First-principles data

At the TASK level, N on O's site near the interface of amorphous Al2O3 on amorphous In3GaZn2O8 (6.9 Å into the amorphous In3GaZn2O8 from interface 1) (remark: one site in one model; a metastable level in HSE06; the glass itself may hold the carrier; includes a wider rearrangement of the stack; the same calculation in HSE06 missed its lab check) shows a thermodynamic charge-state transition energy (+3/+2) measured from the valence band top of amorphous In<sub>3</sub>GaZn<sub>2</sub>O<sub>8</sub> of 1.18 eV, a thermodynamic charge-state transition energy (+2/+1) measured from the valence band top of amorphous In<sub>3</sub>GaZn<sub>2</sub>O<sub>8</sub> of 0.88 eV and a thermodynamic charge-state transition energy (+1/0) measured from the valence band top of amorphous In<sub>3</sub>GaZn<sub>2</sub>O<sub>8</sub> of 0.78 eV.

At the HSE06 level, N_O near the a-HfO<sub>2</sub>/a-In<sub>3</sub>GaZn<sub>2</sub>O<sub>8</sub> interface (at a depth of 6.4 Å in amorphous In<sub>3</sub>GaZn<sub>2</sub>O<sub>8</sub> from interface 1, with 1 Ga, 2 In and 1 Zn nearest neighbors) (remark: one site in one model; the glass itself may hold the carrier; includes a wider rearrangement of the stack; not converged with the cell's size; its depth differs with its charge; this method missed its lab check) shows a thermodynamic charge-state transition energy (+4/+2) measured from the valence band top of amorphous In<sub>3</sub>GaZn<sub>2</sub>O<sub>8</sub> of 1.34 eV, a separation between the amorphous In<sub>3</sub>GaZn<sub>2</sub>O<sub>8</sub> conduction-band edge and the +4/+2 trap level, E<sub>C</sub> − E<sub>t</sub> of 0.92 eV, a thermodynamic charge-state transition energy (+4/+2) measured from the valence band top of amorphous HfO<sub>2</sub> of 1.50 eV and a separation between the amorphous HfO<sub>2</sub> conduction-band edge and the +4/+2 trap level, E<sub>C</sub> − E<sub>t</sub> of 4.05 eV.